Computed values

We ran MACE-MPA-0 (machine-learned potential) on an antimony substitutional on zirconium (Sb_Zr) in Ruddlesden-Popper Ba2ZrO4 (substituted fraction x = 1/5) and found that its substitution energy is 5.59 eV.

When a neutral selenium vacancy (V_Se) in a sheet of GaSe (supercell size: 36 atoms) is calculated with DFT (r2SCAN), the ionization energy is 5.65 eV.

When the (100) tetragonal NaYBi surface (space group I4/mmm) (film 4.5 angstroms in thickness) is calculated with DFT (PBE), the mean distance to the nearest neighbour is 3.195 Å, the distance between the film's outermost nuclei is 2.978 Å and the shortest distance between two atoms is 3.042 Å.

Experimentally, ZnSnO3 (R-3) has a = 5.284, c = 14.091 Å (ilmenite, powder X-ray diffraction). When ilmenite-type ZnSnO3 (space group R-3) is calculated with DFT (PBE), the density is 6.516 g/cm³, the mean distance to the nearest neighbour is 2.055 Å, the lattice constant a is 5.361 Å, the lattice constant c is 14.26 Å and the mean distance from Sn to its 6 nearest neighbours is 2.101 Å.